Calculated properties

clean (110) surface of molybdenum, reaction HfCl4 → HfCl3* + Cl* at a full inhibitor layer of pyridine (bound by pyridine → C5H4N* + ½ H2; 4.6 per nm²), 1.54 nm² cell, gas at 10 Pa by transition-state theory on r2SCAN+rVV10 (remark: not checked against measurements; other bonds change too; with estimated vibrations) => log10 kr (reverse reaction, kr in s⁻¹) at 250 °C -0.8
clean (111) surface of copper, reaction HfCl4 → HfCl3* + Cl* at a full inhibitor layer of acetylacetone (enol) (bound by Hacac → C5H7O2* + ½ H2; 2.7 per nm²), less one molecule per cell,, 1.48 nm² cell, gas at 10 Pa by transition-state theory on optB88-vdW//r2SCAN+rVV10 (remark: not checked against measurements; with estimated vibrations) => log10 kr (reverse reaction, kr in s⁻¹) at 250 °C 11.6
OH-covered wurtzite CoO(0001) (5.7 bridging OH/nm²) as a model for the native oxide on Co, reaction [C2H3O2]* + HfCl4 → Cl* + [C2H3O2]HfCl3* at a full inhibitor layer of acetic acid (bound by AcOH + OH* → C2H3O2* + H2O; 5.7 per nm²), 1.40 nm² cell, gas at 10 Pa by transition-state theory on HSE06-D3(BJ)//r2SCAN+rVV10 (remark: not checked against measurements; a higher saddle may lie on the way; an unconfirmed saddle; in the adsorbed product the ligand only bridges to the surface; with estimated vibrations) => log10 kr (reverse reaction, kr in s⁻¹) at 250 °C 0.9
methylated a-SiO₂ slab modeling SiOCH, bearing 2.8 Si-CH₃ groups and 1.4 OH groups per nm², reaction [C4H9O3P]H* + MoCl5 → [C4H9O3P]MoCl4* + HCl at a full inhibitor layer of butylphosphonic acid (bound by BuPO3H2 + OH* → PC4H10O3* + H2O; 0.7 per nm²), 1.45 nm² cell, gas at 10 Pa by transition-state theory on optB88-vdW//r2SCAN+rVV10 (remark: not checked against measurements; a chelated product may be lower; one patch of a glass that a learned potential made; the slab may have a lower form; with estimated vibrations) => log10 kr (reverse reaction, kr in s⁻¹) at 400 °C 11.0, Ea for desorption of the gaseous product (Arrhenius, 400 °C) 0.45 eV, log10 of the desorption rate constant of the gaseous product in s⁻¹ at 400 °C 10.4
amorphous Si₃N₄ with surface densities of 4.3 NH₂ and 4.3 NH per nm², reaction N-H* + AlCl3 → N-AlCl2* + HCl, 1.16 nm² cell, gas at 10 Pa by transition-state theory on optB88-vdW//r2SCAN+rVV10 (remark: r2SCAN+rVV10 missed its lab check on sticking probabilities; its edge-sharing tetrahedra may be unusually reactive; one patch of a glass that a learned potential made; the adsorbed by-product has given its proton to another atom; the slab has a lower form) => log10 kr (reverse reaction, kr in s⁻¹) at 250 °C 9.1
bare TiN(100), reaction [C4H10N]* + MoCl5 → Cl* + [C4H10N]MoCl4 at a full inhibitor layer of butylamine (bound by BuNH2 → C4H10N* + ½ H2; 5.6 per nm²), 1.78 nm² cell, gas at 10 Pa by transition-state theory on r2SCAN+rVV10 (remark: not checked against measurements; from a constrained structure, not a true saddle; in the adsorbed product the ligand only bridges to the surface; the top may be a constrained point on the way into the layer; with estimated vibrations) => log10 kr (reverse reaction, kr in s⁻¹) at 400 °C 8.0
amorphous Al₂O₃ surface bearing 7.2 OH groups per nm², reaction [C4H9O3P]H* + Hf(NMe2)4 → [C4H9O3P]Hf(NMe2)3* + HNMe2 (Hf(NMe2)4 = tetrakis(dimethylamido)hafnium) at a full inhibitor layer of butylphosphonic acid (bound by BuPO3H2 + OH* → PC4H10O3* + H2O; 5.4 per nm²), 1.11 nm² cell, gas at 10 Pa by transition-state theory on rev-vdW-DF2//r2SCAN+rVV10 (remark: not checked against measurements; a chelated product may be lower; a product has no bond to the surface, and might desorb; from a constrained structure, not a true saddle; one patch of a glass that a learned potential made; other bonds change too; the reference layer relaxed to a lower form; the slab has a lower form; the top may be a constrained point on the way into the layer; with estimated vibrations) => log10 kr (reverse reaction, kr in s⁻¹) at 250 °C 0.2
bare Ru(0001), reaction AlEt3 → AlEt2* + Et* (AlEt3 = triethylaluminium) at a full inhibitor layer of (dimethylamino)trimethylsilane (bound by SiMe3(NMe2) → SiC5H14N* + ½ H2; 1.9 per nm²), less one molecule per cell,, 1.57 nm² cell, gas at 10 Pa by transition-state theory on r2SCAN+rVV10 (remark: not checked against measurements; other bonds change too; with estimated vibrations) => log10 kr (reverse reaction, kr in s⁻¹) at 250 °C 9.1
bare (001) face of TiSi₂ in the C54 structure (Strukturbericht notation), reaction Hf(NMe2)4 → C8H23HfN4* + H* (by C-H scission; Hf(NMe2)4 = tetrakis(dimethylamido)hafnium) at a full inhibitor layer of butanal (bound by butanal → C4H7O* + H*; 3.8 per nm²), less one molecule per cell,, 1.57 nm² cell, gas at 10 Pa by transition-state theory on optB88-vdW//r2SCAN+rVV10 (remark: not checked against measurements; a product has no bond to the surface, and might desorb; the inhibitors move aside, over an unknown barrier; the slab has a lower form; with estimated vibrations) => log10 kr (reverse reaction, kr in s⁻¹) at 250 °C 10.3
clean (110) surface of tungsten, reaction [C3H7O]* + Mo(CO)6 → [C3H7O]Mo(CO)5* + CO at a full inhibitor layer of isopropanol (bound by iPrOH → C3H7O* + ½ H2; 4.0 per nm²), less one molecule per cell,, 1.48 nm² cell, gas at 10 Pa by transition-state theory on rev-vdW-DF2//r2SCAN+rVV10 (remark: not checked against measurements; from a constrained structure, not a true saddle; other bonds change too; the top may be a constrained point on the way into the layer; with estimated vibrations) => log10 kr (reverse reaction, kr in s⁻¹) at 250 °C -19.3
amorphous MoO₃ with 4.1 OH/nm² (model of the native oxide on Mo), reaction Ru(dmbd)(CO)3 → Ru(dmbd)(CO)2* + CO (Ru(dmbd)(CO)3 = tricarbonyl(2,3-dimethylbutadiene)ruthenium), 1.46 nm² cell, gas at 10 Pa by transition-state theory on optB88-vdW//r2SCAN+rVV10 (remark: r2SCAN+rVV10 missed its lab check on sticking probabilities; an approximate top, which may be no true saddle; its electronic state is in doubt; one patch of a glass that a learned potential made) => log10 kr (reverse reaction, kr in s⁻¹) at 250 °C 9.1, lg of the reactive collision probability at the surface at 250 °C -4.7
wurtzite-phase ZnO(0001) hydroxylated to a coverage of 5.6 bridge-bonded OH per nm², reaction O-H* + Hf(NMe2)4 → O-Hf(NMe2)3* + HNMe2 (Hf(NMe2)4 = tetrakis(dimethylamido)hafnium), 1.08 nm² cell, gas at 10 Pa by transition-state theory on HSE06-D3(BJ)//r2SCAN+rVV10 (remark: r2SCAN+rVV10 missed its lab check on sticking probabilities; crowded by its periodic images; the polar slab has an unscreened field) => log10 kr (reverse reaction, kr in s⁻¹) at 250 °C 6.1, lg of the reactive collision probability at the surface at 250 °C 0.0
bare Co(0001), reaction MoCl5 → MoCl4* + Cl* at a full inhibitor layer of aniline (bound by aniline → C6H6N* + ½ H2; 2.0 per nm²), less one molecule per cell,, 1.47 nm² cell, gas at 10 Pa by transition-state theory on rev-vdW-DF2//r2SCAN+rVV10 (remark: not checked against measurements; an unconfirmed saddle; its electronic state is in doubt; with estimated vibrations) => log10 kr (reverse reaction, kr in s⁻¹) at 400 °C 10.7, log10 of the gross forward rate per site in s⁻¹ at 400 °C, not corrected for the reverse reaction 4.1
H-terminated Si(100)-(2×1), one H per surface dimer atom, reaction Si-H* + Hf(MeCp)2Me2 → Si-Hf(MeCp)2Me* + CH4 (Hf(MeCp)2Me2 = dimethylbis(methylcyclopentadienyl)hafnium), 1.18 nm² cell, gas at 10 Pa by transition-state theory on ωB97M-V//r2SCAN+rVV10 (remark: r2SCAN+rVV10 missed its lab check on sticking probabilities) => log10 kr (reverse reaction, kr in s⁻¹) at 250 °C -8.5, lg of the reactive collision probability at the surface at 250 °C -11.7
amorphous HfO2 with 6.7 OH per nm², reaction [C4H9S]* + Hf(MeCp)2Me2 → Me* + [C4H9S]Hf(MeCp)2Me (Hf(MeCp)2Me2 = dimethylbis(methylcyclopentadienyl)hafnium) at a full inhibitor layer of butanethiol (bound by BuSH + OH* → C4H9S* + H2O; 3.3 per nm²), 1.19 nm² cell, gas at 10 Pa by transition-state theory on optB88-vdW//r2SCAN+rVV10 (remark: not checked against measurements; an unconfirmed saddle; in the adsorbed product the ligand only bridges to the surface; one patch of a glass that a learned potential made; with estimated vibrations) => log10 kr (reverse reaction, kr in s⁻¹) at 250 °C 11.9
amorphous TiO₂ surface bearing 4.1 OH groups per nm², reaction [C2H3O2]* + Hf(NMe2)4 → NMe2* + [C2H3O2]Hf(NMe2)3* (Hf(NMe2)4 = tetrakis(dimethylamido)hafnium) at a full inhibitor layer of acetic acid (bound by AcOH + OH* → C2H3O2* + H2O; 4.1 per nm²), 1.46 nm² cell, gas at 10 Pa by transition-state theory on HSE06-D3(BJ)//r2SCAN+rVV10 (remark: not checked against measurements; a higher saddle may lie on the way; an unconfirmed saddle; in the adsorbed product the ligand only bridges to the surface; one patch of a glass that a learned potential made; with estimated vibrations) => log10 kr (reverse reaction, kr in s⁻¹) at 250 °C 8.7
hydroxylated monoclinic ZrO₂(1̄11) facet bearing 4.5 bridging OH groups per square nanometer, reaction O-H* + HfCl4 → O-HfCl3* + HCl, 1.33 nm² cell, gas at 10 Pa by transition-state theory on r2SCAN+rVV10 (remark: this method missed its lab check on sticking probabilities; a higher saddle may lie on the way; an unconfirmed saddle; the saddle covers only part of the step; the saddle may be that of another motion; with estimated vibrations) => log10 kr (reverse reaction, kr in s⁻¹) at 250 °C 11.2, lg of the reactive collision probability at the surface at 250 °C 0.0
amorphous Ta₂O₅ surface bearing 4.7 OH groups per nm², reaction [C2H5O]* + HfCl4 → Cl* + [C2H5O]HfCl3 at a full inhibitor layer of ethanol (bound by EtOH + OH* → C2H5O* + H2O; 4.7 per nm²), 1.27 nm² cell, gas at 10 Pa by transition-state theory on r2SCAN+rVV10 (remark: not checked against measurements; from a constrained structure, not a true saddle; in the adsorbed product the ligand only bridges to the surface; one patch of a glass that a learned potential made; the products lie above the transition state; the slab has a lower form; the top may be a constrained point on the way into the layer; with estimated vibrations) => log10 kr (reverse reaction, kr in s⁻¹) at 250 °C 3.3